Calculated properties

| Compound | Case | Method | Remark | C 1s core ionization energy (relative to the vacuum level of the surface with no adsorbate, calibrated using one experimental peak) [eV] |
|---|---|---|---|---|
| α-cristobalite SiO2(101) with 4.9 single silanols per nm² | C atom (in a molecule with no bond to the surface; bonded to 3 H and C; one of 6 alike) of intact adsorbed W(NtBu)2(NMe2)2, coverage 0.61 per nm² | PBEsol ΔSCF on r2SCAN+rVV10 geometries | its lab check passed, but had no case like this | 290.13 |